DFT results

With DFT (PBEsol), we obtain for La₃LuS₄ (space group Cmmm, #65) a bulk resistivity at room temperature of 19.0 μΩ cm.

With MS1, we obtain for ReO3-type TiF₃ a net spin moment of 0.25 μB per atom.

Calculations on AgSn₅ (space group Cmmm, #65) with r2SCAN meta-GGA yield a lowest zone-centre optic mode frequency (negative when imaginary) of -27.06 1/cm.

With DFT (PBEsol), we obtain for TiPd₂O₆ (space group P3̄1m, #162) a heat of formation of -1.26 eV per atom.

With GW (G0W0 from PBE), we obtain for KNa₂As (space group Fm3̄m, #225) a calculated min. direct gap of 1.172 eV.

Calculations on Cd3Hg2Se3Te2 (space group Cm) with r2SCAN meta-GGA (remark: doubtful: the gap is so narrow that the bands may be crossed or inverted) yield a calculated VBM–CBM gap of 0.09 eV.

Calculations on Cs₂SrPb₂Se₂S₂ (space group C2/m, #12) with mTASK yield a hole eff. mass (directional harmonic avg.) of 1.728 m₀.

Calculations on MnAu2Ga (space group Fm-3m) with HSE06 hybrid DFT yield a cell volume per atom of 16.8 Å³ per atom.

Calculations on Ca₄Au₄Bi₃As (space group Imm2, #44) with optB88-vdW yield a heat of formation of -0.72 eV per atom.

With r2SCAN meta-GGA, we obtain for Sr₃Ti₂ZrO₉ (space group P3̄m1, #164) (-2.4% equibiaxial strain in (0001)) a strain energy of 16.38 meV per atom and a half-trace of the in-plane stress tensor (compression negative) of -8.827 GPa.

With r2SCAN meta-GGA, we obtain for LaN (space group Fddd, #70) (in the LaO lattice) a calculated VBM–CBM gap of 0.00 eV.

Calculations on Sr₂AuAs (space group R3̄m, #166) with DFT (PBEsol) yield a lowest zone-centre optic mode frequency (negative when imaginary) of 62.06 1/cm.

With DFT (PBEsol), we obtain for InSnF5 (space group Immm) a B_0 of 29 GPa.

With DFT (PBEsol), we obtain for TaWN2 (space group Cmc21) a heat of formation of -0.82 eV per atom.

Calculations on Cr₃Si (space group Pm3̄n, #223) with PBEsol+DMFT yield a largest lasting magnetic moment of any d shell in the paramagnetic regime of 0.124 Bohr magnetons, a largest instantaneous d-shell magnetic moment of 1.921 Bohr magnetons and a quasiparticle mass enhancement 1/Z of 1.238.

With TASK, we obtain for ZrPtSe₂Te₂ (space group P3m1, #156) (+1.5% strain applied along the [112̄0] axis) a DOS near E_F (about ±0.2 eV) of 0.111 states/eV per atom.